Calculations on intermetallic Fe$_{3}$Co$_{5}$ (Im$\bar{3}$m) with r2SCAN meta-GGA yield a real part of the dielectric function at 633 nm of -0.52 and a dielectric loss factor ε″ at 633 nm wavelength of 16.
Calculations on magnesium manganese ruthenium carbide (MgMnRu$_{2}$C) (P4/mmm) with r2SCAN meta-GGA yield a magnetic moment per atom of 0.00 μB per atom.